{"compound": "C3 Mo1 N1 Ti3", "space_group": "R3m", "system": "(11-20)-oriented surface, 6.0 Å film", "method": "r²SCAN+SOC", "calculated E_g [eV]": 0.00}
{"compound": "Be1 Cu2 Ge1 Se4", "space_group": "Amm2", "method": "r2SCAN", "calculated E_g [eV]": 0.00}
{"compound": "Al1 In4 P3 Sb2", "space_group": "I-4m2", "method": "r²SCAN+D3(BJ)-ATM", "calculated E_g [eV]": 0.69}
{"compound": "Sc3Ga intermetallic", "space_group": "Pm-3m", "system": "(111)-oriented surface, 10.0 Å film", "method": "HSE06", "calculated E_g [eV]": 0.00}
{"compound": "Ta4Rh intermetallic", "space_group": "I4/m", "system": "(110)-oriented surface, 10.1 Å film", "method": "MS1", "calculated E_g [eV]": 0.00}
{"compound": "Ca1 I1 Te1 Tl1", "space_group": "R3m", "system": "two-dimensional crystal, 3 layers", "method": "LDA", "calculated E_g [eV]": 0.00}
{"compound": "AlB2-type TiB2", "system": "(10-11)-oriented surface, 8.1 Å film", "measured": "bulk TiB2 (P6/mmm): band gap 0 eV (a metal, no gap)", "method": "HSE12s", "calculated E_g [eV]": 0.00}
{"compound": "Ru4RhNi intermetallic", "space_group": "P3m1", "method": "HSE06", "calculated E_g [eV]": 0.00}